Formula, Space group, Case, Functional, Remark, Energy difference ΔE with respect to the P-6m2 arrangement having 0% dissimilar-atom pairs [meV per atom]
WMoSe4, Pm, -, r2SCAN+D3(BJ), -, -1.911
WMoS4, #51, -, rev-vdW-DF2, -, -2.225
Ba2Cu2BiAs, #187, "P-6m2-type order, 50% pairs of dissimilar atoms", SOGGA, doubtful: it includes the strain energy of another functional's geometry, -14.80